First-principles data

AgCuBa2 (space group R3m, no. 160) by r2SCAN+rVV10 -> density 4.89 g/cm³, cohesive energy per atom 3.04 eV per atom
caesium zinc phosphate (space group Pnma, no. 62) by BSE on r2SCAN -> phosphorus K-edge XANES linear dichroic signal 0.24 Mb, Bethe-Salpeter exciton binding energy Eb of the first P 1s absorption peak -0.2 eV
SrV3O7 (space group Pmmn) by HSE06 -> calculated electronic band gap 3.71 eV
Zn2HgMgSe4 (space group I-42m, no. 121) by AMSET without the carriers' screening of phonons (r2SCAN's bands fitted to HSE06's, with spin-orbit coupling) -> μe (AMSET, 600 K) 96 cm2/V·s, n-type PF_max at 600 K calculated with AMSET 3.4 μW/(cm K²), Seebeck coefficient calculated with AMSET at 600 K and an electron concentration of 10¹⁹ cm⁻³ -162 μV K⁻¹, maximum figure of merit zT under electron doping at 600 K using an assumed lattice thermal conductivity 0.17, μe (AMSET, 600 K, second-best axis) 96 cm2/V·s, 1/τ_POP (electrons, pure crystal, 600 K) 110.4 per ps
wurtzite indium(III) phosphide by r²SCAN -> r2SCAN high-frequency relative permittivity 9.36 [measured: InP (F-43m): electronic permittivity 9.6 (300 K)]
Cd3BeTe4 (space group P-43m) by r²SCAN -> BTE-calculated LTC along the a axis at 300 K using r2SCAN 4.71 W/mK, BTE-calculated b-direction phonon thermal conductivity κph at 300 K in r2SCAN 4.71 W/mK, lattice thermal conductivity along [001] at 300 K obtained by solving the BTE with r2SCAN force constants 4.71 W/mK, MFP below which phonons contribute 50% of κ_lat at 300 K (r²SCAN, BTE) 76.1 nm, isotopically pure average lattice thermal conductivity at 300 K (r2SCAN, BTE) 4.82 W/mK, four-phonon scattering fraction for heat-carrying modes at 300 K from the Boltzmann transport equation with r2SCAN 20.7 %
LiNdSb2 (space group P4/nmm), (111) surface by r²SCAN -> WF 3.75 eV
AgSbTe (space group C2/m) by Ziman's formula (on r2SCAN's electron-phonon coupling, with PBEsol's spin-orbit correction) -> d ln ρe-ph/dT at T = 300 K (r2SCAN, SOC-corrected where applicable) 0.340 % per K